DFT results

When an O atom (bonded to 3 In; 2.54 Å from the defect) at interstitial H (charge +1; as a hydroxyl; nearest metals In at 2.6 Å, In at 2.7 Å, In at 2.8 Å, Ga at 2.9 Å and In at 3.5 Å) in amorphous In-Ga oxide (In:Ga = 3:1) is calculated with LAK on r²SCAN geometries (remark: such values missed their lab check; a learned potential made the glass), the C_Q(¹⁷O) is 5.08 MHz.
When the Ruddlesden-Popper phase Sr4Ti3O10 (film orientation: (001), biaxial strain: +0.5%, SG: I4/mmm) is calculated with r²SCAN+rVV10 (remark: not checked against measurements), the O contribution to the valence band maximum is 0.98 and the normalized projection of the CBM onto Ti atoms is 0.95.
When a Zn atom (neighbours O at 1.94, 1.96, 2.00 and 2.21 Å; nearest metal Ga at 3.08 Å; 2.61 Å from the defect) at interstitial H (charge +1; as a hydroxyl; nearest metals Zn at 2.6 Å, In at 2.6 Å, In at 2.7 Å, Ga at 3.3 Å and Ga at 3.6 Å) in underdense amorphous InGaZnO4 of density 4.75 g/cm³ is calculated with DFT-r2SCAN (remark: such values missed their lab check; a learned potential made the glass; includes a lasting rearrangement of the glass; the sign means little, as η is near 1), the ⁶⁷Zn quadrupole coupling C_Q (eQV_zz/h) is -14.4 MHz and the quadrupolar asymmetry parameter η_Q is 0.99.
When the F⁻ + WH2⁺ (rearranged) ion-pair channel of gas-phase WH2F under electron impact is calculated with r²SCAN-D4//ωB97X-D3(BJ) (remark: not checked against measurements), the thermochemical reaction threshold ΔE(0 K) is 10.99 eV.
When diffusion of the Ni self-interstitial along the coincidence interface of NiAl(110) with Ru(0001) (8:15 lattice match, 30° rotation, strains of -0.2% and -2.2% in Ru) is calculated with RPBE (remark: the same calculation in r2SCAN missed its lab check; an idealized interface), the segregation energy of the defect from the NiAl lattice interior (negative = trapped at the boundary) is -1.83 eV.
We ran BEEF-vdW on rescaled rev-vdW-DF2 geometries on O in place of one Ru atom 2.1 Å below the Al/Ru-terminated RuAl(110) surface (O relaxes off the site) (remark: the same calculation in rev-vdW-DF2 missed its lab check on pure metals) and found that its substitution energy of O for Ru (O referenced to gas-phase H2O minus H2, Ru to solid Ru) is 1.88 eV and its solute segregation energy (zero at the corresponding site 4.2 Å deep, negative where this site is more stable) is -0.78 eV.
We ran LC-ωPBE-D3(BJ)/SMD//B3LYP-D4 with no outer waters on the aqueous conversion of [Hf(C2H3O2)(OH)4(H2O)]⁻ (octahedral, singlet, ligand bound by 1 carboxyl O) to [Hf(C2H3O2)(OH)4]⁻ (octahedral, singlet, ligand bound by 2 carboxyl O) (balanced by liquid water; ligand, in any protonation state: acetate) (remark: not checked against measurements) and found that its ΔG⦵ at 25 °C is -1.8 kJ/mol.
When the reaction Ru(C6H6)(chd) → Ru(chd)* + C6H6* (Ru(C6H6)(chd) = (benzene)(1,3-cyclohexadiene)ruthenium) at a full inhibitor layer of acetic acid (bound by AcOH → C2H3O2* + ½ H2; 5.6 per nm²), less one molecule per cell, on clean (100)-oriented TiN surface (A = 1.78 nm² per cell) is calculated with rev-vdW-DF2//r²SCAN+rVV10 (remark: not checked against measurements; from a constrained structure, not a true saddle), the apparent barrier (transition state vs. separated reactants) is -0.05 eV and the ΔE‡ shift of the TS level by the inhibitor (inhibited − uninhibited, best site on each) is 0.64 eV.
When gaseous GaMeCl2 is calculated with PBE0-D3(BJ), the permanent dipole moment is 2.87 D, the HOMO level is -8.81 eV, the calculated ΔE_HOMO-LUMO is 7.60 eV, the ZPVE is 101.0 kJ/mol, the entropy at 298 K and standard pressure is 350 J/(mol K) and the strongest IR band position (harmonic) is 429 cm^-1.
We ran r²SCAN on HSE06 geometries on a silicon vacancy defect (Vac_Si) in zirconium(IV) silicate (I41/amd) (charge -3, spin 1/2, about Cs symmetry, nucleus: Zr with 8 O at 1.98 to 2.41 Å, 2.15 Å from the atom with the most spin) (remark: this charge is never the stable one; the isotropic part is numerically unsure by about 3 MHz; the isotropic part lacks core polarization; in a test radical the isotropic part was over 25% off the all-electron value) and found that its ⁹¹Zr isotropic hyperfine coupling constant is -3.89 MHz.
When Si-Si bond scission (Si cluster model: Si(SiH3)(OH)2-SiH3, etchant: aqueous HO2⁻, O-O bond unbroken) (extra explicit waters: 3, etchant: 1 M, mechanism: associative) is calculated with ωB97M-V/C-PCM//B3LYP-D4 (remark: this method missed its lab check), the ΔG_RC relative to isolated reactants (T = 25 °C) is -20.2 kJ/mol, the activation free energy from the separated reactants to the first transition state (Si–O bond formation) at 25 °C is 8.2 kJ/mol, the G_rel of the intermediate (adduct, 25 °C, separated reactants as reference) is -16.9 kJ/mol, the G_TS2 − ΣG(isolated reactants) at 25 °C (cleavage of the Si–Si bond and transfer of H) is 2.2 kJ/mol and the Gibbs free energy of the product complex relative to the separated reactants at 25 °C is -116.2 kJ/mol.
When Sn on Hf's site in monoclinic HfO2 (P21/c) is calculated with G0W0@r²SCAN + r²SCAN relaxation energies (remark: the host's gap may be too narrow; the carriers probably lie mostly on the host's atoms; not converged with the cell's size; not checked against measurements), the transition level ε(0/2−) measured from the VBM is 4.58 eV.
We ran optB88-vdW//rev-vdW-DF2 on the reaction Ir(CH2CHCH2)(CO)3(g) → Ir(s) + 1/2 CH3CHCH2(g) + 1/2 CH2CCH2(g) + 3 CO(g) (remark: this method missed its lab check, putting depositions too far uphill) and found that its reaction energy without zero-point or thermal corrections is 2.23 eV, its reaction free energy at 200 °C with each gas at 1 bar is -0.04 eV, its reaction free energy at 300 °C with each gas at 1 bar is -0.47 eV and its reaction free energy at 400 °C with each gas at 1 bar is -0.90 eV.
We ran DD-PBE0 on HSE06 geometries on chlorine incorporated on the arsenic sublattice (Cl_As) in gallium monoarsenide (charge +1, spin 1/2, about C3v symmetry, nucleus: As with 4 Ga at 2.45 to 2.46 Å, 8.39 Å from the atom with the most spin, mean of 6 alike) (remark: this charge is never the stable one) and found that its arsenic-75 quadrupolar coupling constant C_Q is 7.55 MHz and its atomic spin population (Voronoi partitioning) is 0.002 electrons.
We ran detailed balance with unit sticking on optB88-vdW//rev-vdW-DF2 on chd adsorbed on Ni(111) (chd: 1,3-cyclohexadiene) (remark: the same calculation in rev-vdW-DF2 missed its lab check on binding energies) and found that its log₁₀ of the desorption rate coefficient in s⁻¹ at 200 °C is -0.4, its log₁₀ of the desorption rate coefficient in s⁻¹ at 300 °C is 2.7 and its log₁₀ of the desorption rate coefficient in s⁻¹ at 400 °C is 4.9.
We ran rev-vdW-DF2//r²SCAN+rVV10 on H2O adsorbed on the bare (111) surface of Si in a (2×2) adatom plus rest-atom reconstruction (non-dissociative adsorption, θ = 0.65 nm⁻²) (remark: the same calculation in r2SCAN+rVV10 missed its lab check) and found that its E_ad (negative values indicate attraction to the surface) is -0.33 eV.
When gaseous RuH2(PF3)4 (name: dihydridotetrakis(trifluorophosphine)ruthenium) is calculated with ωB97M-V without VV10//ωB97X-D3(BJ) (remark: not checked against measurements), the static electronic polarizability (α_xx + α_yy + α_zz)/3 is 19.2 Å^3.
We ran DFT-r2SCAN on an O atom (bonded to 2 In and 2 Zn; 3.68 Å from the defect) at interstitial H (charge -1; as a hydroxyl; nearest metals In at 2.3 Å, Zn at 2.4 Å, Zn at 2.6 Å, In at 2.7 Å and Zn at 2.7 Å) in amorphous In-Zn mixed oxide with a molar In-to-Zn ratio of 1:3 (remark: not checked against measurements; a learned potential made the glass; it may ionize in a larger cell; metals trap two of the electrons, and in HSE06 such forms are almost never as stable as charge +1; without the cell's charged background, about 0.2 eV higher per unit of positive charge; with the core hole its sign may differ) and found that its ΔE_B(O 1s, initial state) with respect to the pristine-film O average is 0.15 eV and its initial-state O 1s core-level binding energy shift relative to the same atom in the defect-free structure is 0.22 eV.
We ran DFT-PBEsol on polar orthorhombic (Pca21) Hf0.5Zr0.5O2 with Ti on 6.25% of the cation sites (in-plane lattice fixed to the polar phase's (001) plane at +3% biaxial strain, most stable orientation of this phase, one Hf15Zr15Ti2O64 special quasirandom structure) (remark: not checked against measurements) and found that its film energy relative to the polar orthorhombic phase (Pca2_1) film is -19.6 meV per formula unit.
When the first transition state in the aqueous cleavage of the Si-O bond of Si(OH)2F-OSiH3 (a cluster model of SiO2) by NH2OH (by its O) (3 further explicit waters, etchant at 1 mol/L, associative path; at this point: Si-O forms) is calculated with ωB97M-V/SMD//B3LYP-D4, the bond order (Wiberg) of the Si–O linkage to the departing fragment is 0.71, the partial charge on the central Si from IAO population analysis is 1.97 e, the IAO-derived partial atomic charge on the O being displaced is -1.03 e and the forming-bond Si–O Wiberg index is 0.11.
When solid Ba(C5Me5)2(thf)2 (4 formula units per primitive cell of the C2/c molecular crystal) is calculated with r²SCAN-D4//rev-vdW-DF2 (remark: the same calculation in rev-vdW-DF2 missed its lab check on differences between like compounds), the electronic energy change on sublimation (no vibrational terms) is 170.3 kJ/mol, the estimated sublimation enthalpy ΔH_sub at 298 K (static ΔE_sub − 2RT) is 165.4 kJ/mol and the DFT-D4 dispersion term in the electronic sublimation energy is 97.0 kJ/mol.
When CsCl-type LaIn (cell and coordinates from the r²SCAN meta-GGA) is calculated with PBEsol + Boltzmann transport with a constant relaxation time (remark: the same calculation in r2SCAN missed its lab check on Hall coefficients for a constant mean free path; the lattice has imaginary phonons at 295 K in one or more functionals; the mean Hall coefficient's sign depends on the scattering that is assumed), the normal Hall coefficient at 295 K (low field, negative for n-type conduction) is -12.9 ×10⁻¹⁰ m³/C.
We ran r²SCAN + Boltzmann transport with electron-phonon scattering on Pd2In3 (P-3m1) (remark: this method missed its lab check) and found that its a-axis phonon-limited resistivity at 295 K is 7.69 μΩ-cm, its c-axis phonon-limited resistivity at 295 K is 11.8 μΩ-cm, its resistivity due to phonon scattering at T = 295 K (1/σ_avg, with σ averaged over directions) is 8.69 μΩ-cm and its carrier mean free path of the electrons at 295 K, as the ρλ product over the electron-phonon resistivity is 17.0 nm.
When tantalum incorporated on the silicon sublattice (Ta_Si) in 3C-carborundum (F-43m) (charge state +1, free-carrier scattering neglected, defect concentration 1 × 10²⁰ cm⁻³, T = 300 K, RTA) is calculated with r²SCAN + T-matrix and Boltzmann transport (remark: this method missed its lab check on dopants that give free carriers; the defect's scattering is probably a little low), the frequency below which phonons carry 50% of the heat is 5.4 THz and the phonon mean free path ℓ at which the normalised accumulated κ is 50% is 110 nm.